According to r²SCAN, Nb<sub>2</sub>W<sub>5</sub>C<sub>2</sub>N<sub>5</sub> (space group P-6m2) has a unit cell dimension a of 2.908 Å and a length of lattice vector c of 19.99 Å.
At the r²SCAN level, the neutral V<sub>Pd</sub> defect in YPd<sub>4</sub>P<sub>2</sub> (space group P4<sub>2</sub>/mnm) (28-atom supercell) shows an average outward relaxation of the first-neighbor shell around the defect of -0.066 Å and a maximum host-atom displacement Δr<sub>max</sub> of 0.265 Å.
At the HSE03 level, ordered Ga<sub>0.4</sub>Al<sub>0.6</sub>As(010) surface (space group Cm) (8.0-Å-thick slab) shows an E<sub>vac</sub> − E<sub>CBM</sub> of 3.99 eV.
According to GGA-PBEsol, Sc substituting for Ge in orthorhombic MgGeN2 (space group Pna21) (1 in 8) has a net spin magnetisation per cell of 0.925 μ_B and a max. atomic spin moment m<sub>s</sub> of 0.128 μ_B.
According to GGA-PBEsol, NbCrSi(10-10) surface (space group P-62m) (17.1-Å-thick slab) has a work function Φ of 4.35 eV.
At the PET-OMat-S (machine-learned potential) level, La<sub>3</sub>In<sub>2</sub> (space group Immm) shows a volume of 32.6 Å3/atom.
At the r²SCAN level, HfTa<sub>2</sub>Nb<sub>2</sub>(10-10) surface (space group R-3m) (10.9-Å-thick slab) shows a work function Φ of 3.69 eV.
According to SevenNet-0 (machine-learned potential), MnFeNiGa (space group F-43m) has a volume of 12.0 Å3/atom.
At the LDA level, ZrTi<sub>3</sub>Ni<sub>4</sub>Ge<sub>4</sub> (space group P-43m) shows a TiNiGe–ZrNiGe mixing energy (F-43m endmembers as reference) of 16.82 meV/atom.
According to r²SCAN, Cs2H2SSe (space group P-1) has a formation enthalpy of -0.89 eV per atom.
At the MACE-MPA-0 (machine-learned potential) level, Ni2Cu3AlIn4 (space group Cm) shows a shear sound speed (polycrystalline) of 2.184 km s⁻¹ and a Debye temperature from elastic constants of 286.5 K.
According to SOGGA, the La<sub>Ba</sub> defect in Ba<sub>2</sub>Au (space group I4/mmm) (1 in every 18 substituted) (remark: doubtful: it includes the strain energy of another functional's geometry) has an energy of substitution of 0.27 eV.